DFT results

* ordered Hf0.5Ti0.5Si2(010) slab (Amm2), d_slab = 7.2 Å: DFT-PBEsol density of states within about 0.2 eV of the Fermi level 0.719 states/eV per atom
* MoPt2 (Immm), (001) surface, 4.1 Å film: DFT-PBEsol density of states within about 0.2 eV of the Fermi level 1.881 states/eV per atom
* TaNbCN (R3m), (11-20) surface, 6.3 Å film: DFT-PBE density of states within about 0.2 eV of the Fermi level 0.565 states/eV per atom
* B2CoFe(100) slab (Pmn21), d_slab = 7.5 Å: DFT-PBE density of states within about 0.2 eV of the Fermi level 0.619 states/eV per atom, spin polarisation near the Fermi level -46.61 %, largest spin moment on one atom 2.045 μB
* B2FeNi(010) slab (Pmn21), d_slab = 5.1 Å: DFT-PBEsol (remark: doubtful) density of states within about 0.2 eV of the Fermi level 0.799 states/eV per atom
* CrGeTe2 (Pnnm), (001) surface, 8.1 Å film: DFT-PBEsol density of states within about 0.2 eV of the Fermi level 0.278 states/eV per atom, spin polarisation near the Fermi level 98.81 %, largest spin moment on one atom 3.660 μB
* Ta2VW3(010) slab (Cmmm), d_slab = 9.0 Å: DFT-PBEsol density of states within about 0.2 eV of the Fermi level 0.782 states/eV per atom
* PdNiInSb (Pmn21), (100) surface, 3.6 Å film: DFT-PBEsol density of states within about 0.2 eV of the Fermi level 0.667 states/eV per atom
* AuCuSn2(11-20) slab (P-3m1), d_slab = 8.6 Å: DFT-PBE density of states within about 0.2 eV of the Fermi level 0.447 states/eV per atom
* CNTi2 (R-3m): DFT-PBEsol density of states within about 0.2 eV of the Fermi level 0.331 states/eV per atom, mean Fermi velocity 6.007 10⁵ m/s
* rutile VO2 (P42/mnm), (100) surface, 11.3 Å film: DFT-PBEsol density of states within about 0.2 eV of the Fermi level 0.471 states/eV per atom, spin polarisation near the Fermi level 81.40 %, largest spin moment on one atom 0.915 μB
* hcp Ag (P63/mmc), (0001) surface, 12.0 Å film: DFT-PBE density of states within about 0.2 eV of the Fermi level 0.294 states/eV per atom
* HfCoSi, (110) film, about 8 Å thick (on the ordered crystal's own axes), with Ni for the outermost Co: DFT-PBE density of states within about 0.2 eV of the Fermi level 0.795 states/eV per atom, largest spin moment on one atom 0.000 μB, spin polarisation near the Fermi level -0.42 %
* molybdenum(111) slab (Im-3m), d_slab = 6.3 Å: DFT-PBE density of states within about 0.2 eV of the Fermi level 1.068 states/eV per atom
* As2MoNb(10-10) slab (P-3m1), d_slab = 11.5 Å: DFT-PBE density of states within about 0.2 eV of the Fermi level 0.583 states/eV per atom
* Al5Cu2Ni2Pt (P3m1): DFT (LDA) density of states within about 0.2 eV of the Fermi level 0.318 states/eV per atom, shear modulus (Hill average) 68.40 GPa, Young's modulus (Hill average) 177.3 GPa, elastic constant C11 237.7 GPa, elastic constant C12 107.3 GPa, elastic constant C13 92.26 GPa
* TiCuAl2 (P4/mmm), (110) surface, 6.0 Å film: DFT-PBE density of states within about 0.2 eV of the Fermi level 0.789 states/eV per atom
* rock-salt vanadium carbide(001) slab (Fm-3m), d_slab = 18.5 Å: DFT-PBEsol density of states within about 0.2 eV of the Fermi level 0.542 states/eV per atom
* Mo2W, (001)-oriented film, roughly 13 Å in thickness, a {110} face of the cubic parent, outermost molybdenum substituted with ruthenium: DFT-PBEsol density of states within about 0.2 eV of the Fermi level 1.156 states/eV per atom
* Au2Sc(001) slab (I4/mmm), d_slab = 17.6 Å: DFT-r2SCAN density of states within about 0.2 eV of the Fermi level 0.545 states/eV per atom
* beta-cobalt(001) slab, d_slab = 8.7 Å: DFT-PBEsol density of states within about 0.2 eV of the Fermi level 1.166 states/eV per atom, spin polarisation near the Fermi level -74.85 %, largest spin moment on one atom 1.855 μB
* Mo4Ta(0001) slab (R-3m), d_slab = 4.6 Å: DFT-PBE density of states within about 0.2 eV of the Fermi level 1.176 states/eV per atom
* NiPtRu2(110) slab (P4mm), d_slab = 7.6 Å: DFT-PBE density of states within about 0.2 eV of the Fermi level 1.364 states/eV per atom
* ClHfSb (P3m1), 2D sheet, 3L: DFT (LDA) density of states within about 0.2 eV of the Fermi level 0.549 states/eV per atom